DFT results

* SnSi3C2Ge2 (Fmm2), neutral Ge-on-Si antisite (site 2 of 2), 32-atom cell: HSE06 (remark: doubtful: the cells may differ in a second way, such as a distortion that only some of them made, so their differences needn't come from the stated change) density of states within about 0.4 eV of the Fermi level 0.152 states/eV per atom
* In7GaSe8 (Cm, monoclinic), nanosheet, 2 layers: r2SCAN+D3(BJ)-ATM (remark: doubtful) ionization energy 5.8 eV
* VPd5As (P4/mmm, tetragonal): PBEsol density of states within about 0.4 eV of the Fermi level 0.777 states/eV per atom, spin polarisation near the Fermi level 62.33 %, largest spin moment on one atom 1.633 μB
* Ti5Zn4Al (P4/mmm, tetragonal): PET-OMat-S (machine-learned potential) (remark: without LO-TO splitting) highest zone-center phonon frequency 295 cm-1
* HfFeB4 (Cmmm, orthorhombic), neutral Fe-on-B antisite defect (site 1 of 3), 24-atom cell: r²SCAN mean outward shift of the defect site's first shell of neighbours 0.115 Å, largest shift of a host atom 0.147 Å
* BaLaNi2As2 (P-3m1, trigonal): LDA (remark: doubtful: it includes the strain energy of another functional's geometry) formation energy -0.9 eV/atom
* alpha-dimanganese trioxide (Ia-3, cubic), neutral O vacancy, 40-atom cell, O-rich: PBEsol formation energy 3.6 eV
* Pt3Ni4Ge4 (P3m1, trigonal), Pd-for-Pt substitution (14-fold site), 1 in 9: r2SCAN+rVV10 density of states within about 0.4 eV of the Fermi level 0.436 states/eV per atom
* Ti2AgAl5 (P4/mmm, tetragonal), Hg-for-Al substitution (next to 8 Al and 4 Ti), 1 in 20: HSE03 density of states within about 0.4 eV of the Fermi level 0.333 states/eV per atom
* Ga2GeS (I-42d, tetragonal), (110) slab, 4.0 Å film: r²SCAN ionization energy 5.4 eV
* TaMo3 (P4/mmm): r²SCAN lattice constant a 3.179 Å, lattice constant c 12.78 Å
* Ti2PS2 (R-3m), sheet, 2 layers: rVV10 cleavage energy 0.5 J/m2
* ScRhCoIn (F-43m, cubic), (110) slab, 11.0 Å film: r²SCAN surface energy 1.7 J/m2
* FePb2C6N6 (P-3, trigonal), nanosheet, 2 layers: LDA+U cleavage energy 0.8 J/m2
* LaTa2Ru3 (P4/mmm, tetragonal), (110) slab, 4.4 Å film: HSE06 (remark: doubtful) density of states within about 0.2 eV of the Fermi level 0.590 states/eV per atom
* RbZnAuTe2 (Cmme): HSE06 hole mass (harmonic mean over directions) 0.553 m_e
* Ba3O2 (I41md, tetragonal), (110) slab, 5.5 Å film: r²SCAN density of states within about 0.2 eV of the Fermi level 0.530 states/eV per atom
* LiBaP (P-6m2), (11-20) surface, 17.5 Å film: LDA calculated band gap 0.6 eV
* Zr5TiNbBi (Amm2, orthorhombic): r2SCAN+SOC volume 22 Å³/atom
* YTaGe (P4/nmm, tetragonal): SevenNet-0 (machine-learned potential) (remark: without LO-TO splitting) highest zone-center phonon frequency 165 cm-1
* Y2PTe (R-3m, rhombohedral), (11-20) slab, 4.1 Å film: PBEsol surface energy 1.1 J/m2
* NbRuP (Pnma), (010) surface, 7.4 Å film: PBEsol density of states within about 0.2 eV of the Fermi level 0.737 states/eV per atom
* GST427 (R-3m, rhombohedral), neutral Te vacancy (site 2 of 4), 52-atom cell: HISS calculated gap between filled and empty levels 0.105 eV
* Ba4Pd3 (I-43d), neutral Ba interstitial, 28-atom cell: PBEsol density of states within about 0.4 eV of the Fermi level 0.607 states/eV per atom